{"formula": "tetragonal Sr2CoSbO6", "sg": "I4/m, #87", "xc": "PET-OMat-S (machine-learned potential)", "remark": "not the ground state", "cell volume per atom [Å^3/atom]": 12.7}